Simulation summary

| crystal | system | method | remark | total electron-impact ionization cross section at 100 eV [Å²] | total electron-impact ionization cross section at 200 eV [Å²] | total electron-impact ionization cross section at 500 eV [Å²] | total electron-impact ionization cross section at 1000 eV [Å²] |
|---|---|---|---|---|---|---|---|
| gaseous PtO3 | name: platinum trioxide | binary-encounter-Bethe (BEB) theory on G0W0 levels//ωB97X-D3(BJ) | not checked against measurements | 9.39 | 8.16 | 5.17 | 3.24 |
| gaseous ZrH4 | name: zirconium tetrahydride | binary-encounter-Bethe (BEB) theory on G0W0 levels//ωB97X-D3(BJ) | not checked against measurements | 6.66 | 5.02 | 2.85 | 1.70 |
| gaseous BCl2(hfac) | name: dichloro(hexafluoroacetylacetonato)borane | binary-encounter-Bethe (BEB) theory on Hartree-Fock orbitals with an ωB97M-V threshold | not checked against measurements | 21.3 | 18.7 | 11.9 | 7.49 |
| gaseous TaCl5(CO) | name: carbonylpentachlorotantalum | binary-encounter-Bethe (BEB) theory on G0W0 levels//ωB97X-D3(BJ) | not checked against measurements | 23.2 | 18.1 | 10.5 | 6.34 |
| gaseous SiCl3(SH) | name: trichloro(sulfanyl)silane | binary-encounter-Bethe (BEB) theory on G0W0 levels//ωB97X-D3(BJ) | not checked against measurements | 15.8 | 12.0 | 6.78 | 4.04 |
| gaseous TeO2(OH)2 | name: dihydroxodioxotellurium | binary-encounter-Bethe (BEB) theory on G0W0 levels//ωB97X-D3(BJ) | not checked against measurements | 10.6 | 9.03 | 5.60 | 3.47 |
| gaseous PH | name: phosphorus monohydride | binary-encounter-Bethe (BEB) theory on G0W0 levels//ωB97X-D3(BJ) | not checked against measurements | 3.94 | 2.85 | 1.56 | 0.914 |
| gaseous AlOBr | name: bromooxoaluminium | binary-encounter-Bethe (BEB) theory on G0W0 levels//ωB97X-D3(BJ) | not checked against measurements | 8.35 | 6.48 | 3.74 | 2.25 |
| gaseous CrF2 | name: chromium difluoride | binary-encounter-Bethe (BEB) theory on G0W0 levels//ωB97X-D3(BJ) | not checked against measurements | 6.30 | 5.79 | 3.87 | 2.48 |
| gaseous SbFBr2 | name: dibromofluoroantimony | binary-encounter-Bethe (BEB) theory on G0W0 levels//ωB97X-D3(BJ) | not checked against measurements | 12.7 | 9.77 | 5.61 | 3.37 |
| gaseous BH(iPr)2 | name: diisopropylborane | binary-encounter-Bethe (BEB) theory on G0W0 levels//ωB97X-D3(BJ) | not checked against measurements | 19.7 | 15.4 | 8.89 | 5.36 |
| gaseous HfClBr3 | name: tribromochlorohafnium | binary-encounter-Bethe (BEB) theory on G0W0 levels//ωB97X-D3(BJ) | not checked against measurements | 18.5 | 14.0 | 7.88 | 4.70 |